La7CoCl12 (R-3) was studied in r2SCAN+rVV10, where its principal EFG component Vzz at the Co site equals 0.37 ×10²¹ V/m², its EFG asymmetry parameter η at the Co site equals 0.00, its unsigned quadrupole coupling constant (QCC) of Co equals 3.73 MHz and its highest zero-field quadrupole resonance frequency of the Co nuclei equals 0.798 MHz. Pm7RhBr12 (R-3) was studied in r2SCAN+rVV10, where its E_form equals -1.85 eV atom⁻¹. Within r2SCAN shifted to the HSE06 gap, Cs3NaIrO4 (C2/c) is found to have a principal refractive index at 589 nm (axis inclined 4° to c) of 1.85, a n (E ∥ b, λ = 589 nm) of 2.03 and a 589 nm index of refraction with vibration direction approximately normal to (100) of 2.10. ZnIn8Bi2 (Immm) was studied in r²SCAN, where its second-order elastic constant C11 equals 51.7 GPa, its second-order elastic constant C12 equals 31.0 GPa, its second-order elastic constant C13 equals 38.1 GPa, its second-order elastic constant C22 equals 46.2 GPa, its second-order elastic constant C23 equals 31.6 GPa and its second-order elastic constant C33 equals 56.5 GPa. Within r²SCAN, Ti2W (I4/mmm) is found to have a bare Drude plasma energy of 4.93 eV, a lowest bare plasma energy over all polarisations of 3.58 eV, a lowest bulk plasmon energy of 20.76 eV, a −ε1/ε2 at 633 nm of 0.08, an opaque-surface solar absorptance α_sol of 42 % and a visible light transmission (VLT) through a 10 nm film of 23 %. indium sulfide (Imm2) was studied in r2SCAN+rVV10, where its shortest In–S bond length equals 2.39 Å. indium(III) telluride (P-3m1) was studied in r2SCAN+rVV10, where its DOS at the Fermi level (SOC included) equals 0.42 per eV per atom. Within r²SCAN, HfAl4C4 (P-3m1) is found to have a principal EFG component Vzz at the Hf site of 0.56 ×10²¹ V/m², an EFG asymmetry parameter η at the Hf site of 0.00, an unsigned quadrupole coupling constant (QCC) of Hf of 46.0 MHz and a highest zero-field quadrupole resonance frequency of the Hf nuclei of 9.86 MHz. Within r²SCAN, La2Rh2PtSi3 (Amm2) is found to have a number of electrons in occupied 5d states per Pt atom of 8.9, a DOS-weighted average of E − EF over occupied Pt 5d states of -3.85 eV, a number of electrons in occupied 3p states per Si atom of 2.8 and a DOS-weighted average of E − EF over occupied Si 3p states of -3.43 eV. Ti6PtSn (Pm-3) was studied in r²SCAN, where its partial DOS of Ti 3d states at EF per eV and Ti atom equals 1.16, its partial DOS of Pt 5d states at EF per eV and Pt atom equals 0.16, its partial DOS of Sn 5s states at EF per eV and Sn atom equals 0.010 and its partial DOS of Sn 5p states at EF per eV and Sn atom equals 0.17. Within r²SCAN, antiperovskite Ca3TlN is found to have a computed Eg^SOC of 0.00 eV. Within r2SCAN+rVV10, BaNiBiAs (P4/nmm) is found to have an interband imaginary permittivity ε″ at 0.5 eV of 56, an interband imaginary permittivity ε″ at 0.75 eV of 11, an interband imaginary permittivity ε″ at 1 eV of 7.0, an interband imaginary permittivity ε″ at 1.25 eV of 7.7, an interband imaginary permittivity ε″ at 1.5 eV of 6.8 and an interband imaginary permittivity ε″ at 2 eV of 5.5. Ba2Pd6AuB (R-3m) was studied in r²SCAN, where its computed band-gap energy equals 0.00 eV. BaLaCuSe3 (Cmcm) was studied in r2SCAN+rVV10 shifted to the HSE06 gap, where its na(589 nm) equals 2.78, its n (E ∥ b, λ = 589 nm) equals 2.69 and its refractive index for 589 nm light polarised parallel to the c-axis equals 2.77. MnCoRuSb (F-43m) was studied in r²SCAN, where its computed band-gap energy equals 0.00 eV. Within r2SCAN+rVV10, Ca(NH3)2Cl2 (Imma) is found to have a mean atoms-in-molecules (AIM) charge on Ca of 1.60 e, a mean atoms-in-molecules (AIM) charge on N of -1.21 e, a mean atoms-in-molecules (AIM) charge on H of 0.41 e and a mean atoms-in-molecules (AIM) charge on Cl of -0.81 e. Within r²SCAN, LaNi2Si2 (I4/mmm) is found to have a 450 nm reflectance of 40 %, a 550 nm reflectance of 40 %, a 633 nm reflectance of 40 % and a 650 nm reflectance of 39 %. MgCu2Si2 (I4/mmm) was studied in r²SCAN, where its density of states at the Fermi level equals 0.32 per eV per atom. LaTiF6 (Immm) was studied in HSE06, where its computed band-gap energy equals 3.10 eV. EuZnSi (P63/mmc) was studied in r²SCAN, where its second-order elastic constant C11 equals 151 GPa, its second-order elastic constant C12 equals 26.4 GPa, its second-order elastic constant C13 equals 32.4 GPa, its second-order elastic constant C33 equals 75.7 GPa and its second-order elastic constant C44 equals 46.5 GPa. Within r²SCAN, In4Sb2S9 (P-3c1) is found to have a number of electrons in occupied 3p states per S atom of 4.6 and an occupied S 3p band centre relative to the VBM of -2.85 eV. cobalt pyrovanadate (P21/c) was studied in r2SCAN+U, where its second-order elastic constant C46 equals -0.1 GPa. K3Y3TiSe8 (R-3m) was studied in r2SCAN+rVV10, where its number of electrons in occupied 3p states per K atom equals 6.0, its occupied K 3p band centre relative to the VBM equals -13.36 eV, its number of electrons in occupied 4d states per Y atom equals 1.8, its number of electrons in occupied 3d states per Ti atom equals 2.5, its occupied Ti 3d band centre relative to the VBM equals -2.30 eV and its number of electrons in occupied 4p states per Se atom equals 4.8. Within r2SCAN+U, Ra3Ti3O8 (P-1) is found to have a mean atoms-in-molecules (AIM) basin volume for Ra of 24.6 Å3, a mean atoms-in-molecules (AIM) basin volume for Ti of 9.6 Å3 and a mean atoms-in-molecules (AIM) basin volume for O of 13.2 Å3.